Ru2TiTa (P4/mmm) by LDA → density of states within about 0.2 eV of the Fermi energy 0.762 states/eV per atom, mean magnitude of the group velocity on the Fermi surface 3.237 10⁵ m/s
Co3Ti3GeSi2 (P-6), +1.2% uniaxial strain along [1-100] by LDA → density of states within about 0.2 eV of the Fermi energy 0.810 states/eV per atom, energy relative to the unstrained structure 1.426 meV per atom, uniaxial stress (tension positive) 2.875 GPa
AuCu3-type YSn3 (Pm-3m), -2.4% uniaxial strain along [111] by optB88-vdW (remark: doubtful) → density of states within about 0.2 eV of the Fermi energy 0.520 states/eV per atom
LaPdBiSb (P4/nmm) by r²SCAN+SOC → density of states within about 0.2 eV of the Fermi energy 0.566 states/eV per atom